crystal & space group & system & measured & method & result \\
\hline
TaWCrP$_3$ & P3m1 & - & - & MACE-MPA-0 (machine-learned potential) & formation energy from the elements -0.58 eV atom⁻¹ \\
TiTaAl$_4$ & Imma & uniaxially strained by +1.5% along [010] & - & GGA-PBEsol & cell parameter a 3.913 Å; cell parameter along the b axis 3.992 Å; lattice constant c 24.26 Å; ρ 5.901 g/cc; avg. NN distance r$_{NN}$ 2.711 Å; shortest Al–neighbor distance in the first coordination shell 2.690 Å \\
L12 AuCu3 & Pm-3m & - & a = 3.76 Å (Cu3Au type (L1_2)) & GGA-PBE & ρ 11.96 g/cc; avg. NN distance r$_{NN}$ 2.670 Å; cell parameter a 3.776 Å; mean Au-site bond distance (CN = 12) 2.670 Å \\
GaBiTe4 & P2/m & - & - & PBE+D3(BJ) & D(E) averaged from about 0.4 eV below to about 0.4 eV above E$_F$ 0.459 states/eV per atom \\